First-principles data

r²SCAN predicts that a Zr_Al center in cubic Al3GaP4 in P-43m (alloy with ordered site occupancies) has an unpaired electron number in the q = +1 state of 0.0 and an unpaired electron number in the q = 0 state of 1.
r2SCAN+rVV10 gives Pt on Ga's site in GaAlSb2 in P-4m2 (an ordered alloy) (remark: the spin is unsure) an unpaired electron number in the q = -2 state of 1 and a local magnetic moment on the Pt atom in charge state -2, within its PAW sphere of 0.26 Bohr magnetons.
r²SCAN predicts that a Ru_i center in monoclinic Al3YN4 in Cm (alloy with ordered site occupancies) (remark: a lower state may be missing; the spin is unsure; the guest may have taken a host atom's site) has an unpaired electron number in the q = +1 state of 1 and a local magnetic moment on the Ru atom in charge state +1, within its PAW sphere of 0.81 Bohr magnetons.
r²SCAN predicts that a Zr_Al center in cubic AlGa7As8 in F-43m (alloy with ordered site occupancies) has an unpaired electron number in the q = +1 state of 0.0, an unpaired electron number in the q = 0 state of 1 and a local magnetic moment on the Zr atom in charge state 0, within its PAW sphere of 0.53 Bohr magnetons.